Sr2AlVO6 (strontium aluminum vanadium oxide) [No. 225] / N12 / bulk modulus 187 GPa
InAl2P2Sb [No. 119] / BEEF-vdW / bulk modulus 61 GPa
SrCa2Te3 [P-3m1] / PBEsol / bulk modulus 39 GPa
IrRuGe4 [P4/mmm] / PBEsol / bulk modulus 150 GPa
NaCdAs (sodium cadmium arsenide) [No. 216] / PBEsol / bulk modulus 45 GPa
HfSi6C2Ge5 [No. 160] / MACE-MPA-0 (machine-learned potential) / bulk modulus 85 GPa
W4TiN5 (tungsten titanium nitride) [No. 187] / PBEsol / bulk modulus 379 GPa
Ga3AlSbAs3 [No. 25] / PET-OMAD-S (machine-learned potential) / bulk modulus 59 GPa
InGa2Se2 (indium gallium selenide) [No. 160] / r2SCAN / bulk modulus 38 GPa
Pb6SSe5 [C2/m] / GFN1-xTB (tight binding) / bulk modulus 100 GPa
AgHg2I5 (silver mercury iodide) [No. 1] / PBEsol / bulk modulus 5 GPa
Sr3PtO4 (strontium platinum oxide) [No. 139] / MACE-MPA-0 (machine-learned potential) / bulk modulus 91 GPa
Ga4Al2P5Sb [No. 156] / PET-OMat-S (machine-learned potential) / bulk modulus 69 GPa
Ag-La-Y compound Ag4LaY [No. 216] / PET-OMAD-S (machine-learned potential) / bulk modulus 72 GPa
V-Ru-Ni compound VRuNi [No. 187] / HSE06 / bulk modulus 266 GPa
V-Tl compound V2Tl [No. 139] / HSE06 / bulk modulus 149 GPa